| Compound | Symmetry | System | Method | Result |
|---|---|---|---|---|
| cubic BaLaFe2O6 | Fm-3m | ferromagnetic | LAK | mean density of states in a window of roughly ±0.2 eV centred on EF 0.181 states/eV per atom; spin polarisation in the vicinity of the Fermi level 8.66 %; maximum local spin moment 3.795 Bohr magnetons |
| hexagonal SrCuP | P6_3/mmc | - | DFT-PBE | mean density of states in a window of roughly ±0.2 eV centred on EF 0.080 states/eV per atom |